We ran PBEsol ΔSCF on r2SCAN+rVV10 geometries on a C atom (in CH2; bonded to 2 H, and to 3 Ru of the surface) of the adsorbed product of the step Me* → CH2* + H* (earlier: Me is adsorbed alone) on bare Ru(0001) (coverage 0.99 per nm²) (remark: not checked against measurements; the product may have lower forms) and found that its ΔE$_B$(C 1s) relative to C bound to 4 H in CH$_4$(g), with the adsorbate-free work function φ added to the Fermi-referenced E$_B$ is -1.94 eV.
We ran HSE06 ΔSCF on r2SCAN+rVV10 geometries on a C atom (in C7H12HfN; bonded to 3 H and N; C-N 1.45 Å) of the adsorbed product of the step O-Hf(C5H5)(NMe2)2* + H2 → O-HfH(C5H5)(NMe2)* + HNMe2 (earlier: HfCp(NMe2)3 binds at O-H and loses NMe2 as HNMe2) on α-cristobalite SiO2(101) with 4.9 single silanols per nm² (coverage 0.61 per nm²) (remark: not checked against measurements; the product may have lower forms) and found that its C 1s core-level shift relative to C bonded to 3 H and one N in gas-phase CpHf(NMe2)3 is 0.25 eV.
When a C atom (in C12H11Mo; bonded to H, 2 C and Mo; one of 6 alike) of reacted Mo(C6H6)2 (split into C12H11Mo (on Mo) and H (on Mo)) on bare Mo(110) (coverage 0.89 per nm²) is calculated with RPBE ΔSCF on r2SCAN+rVV10 geometries (remark: not checked against measurements; other products may be lower), the core-level C 1s binding-energy shift (relative to C bonded to H, 2 C and Mo in gaseous Mo(C6H6)2, after adding the adsorbate-free surface's work function) is -0.94 eV.
We ran r2SCAN ΔSCF on C substituting for Al paired with C substituting for Al in alpha-Al$_2$O$_3$ (space group R$\bar{3}$c) (charge +2, atom: C with 3 O at 1.27 to 1.32 Å, part of the defect) (remark: such values missed their lab check; less sure, as charge may have moved towards the hole) and found that its C 1s core-level binding energy shift relative to substitutional C on the Al site in charge state +1 is 0.10 eV and its final-state contribution to the C 1s core-level shift relative to C on the Al site in charge state +1 is 0.16 eV.
We ran r2SCAN ΔSCF on r2SCAN+rVV10 geometries on a C atom (in CO; bonded to O, and to 2 Si of the surface) of reacted CO (inserted into a surface Si-Si bond) on OH/H-terminated Si(100)-(2×1) (one of each per dimer, all OH on the same side of the dimer row) (surface coverage 0.85 nm⁻²) (remark: not checked against measurements; other products may be lower; less sure, as electrons probably drifted into a level that the hole pulls down) and found that its ΔE$_B$(C 1s) relative to O-bonded C in CO gas is -6.57 eV and its C 1s BE shift due to final-state effects, referenced to C bound to O in CO vapor is -5.72 eV.
We ran PBEsol ΔSCF on r2SCAN+rVV10 geometries on a C atom (in C6H16HfN2; bonded to 2 H, N and C; C-N 1.49 Å, C-C 1.53 Å) of the adsorbed product of the step O-H* + O-Hf(NEtMe)3* → (O)2Hf(NEtMe)2* + HNEtMe (earlier: Hf(NEtMe)4 binds at O-H and loses NEtMe as HNEtMe) on OH-terminated m-HfO$_2$($\bar{1}$11) (terminal OH: 2.3 nm⁻², bridging OH: 2.3 nm⁻²) (surface coverage 0.76 nm⁻²) (remark: not checked against measurements; the product may have lower forms) and found that its C 1s XPS peak shift in binding energy, referenced to C with bonds to 2 H, N and C in Hf(NEtMe)4 vapour is -0.95 eV.